Pr3Ni6Ga2 (Im-3m): calculated and measured properties

### Lattice constant a
| source | value | notes |
|---|---|---|
| experiment | 9.046 Å | Ce3Ni6Si2 type |
| PBE | 9.086 Å | calculated |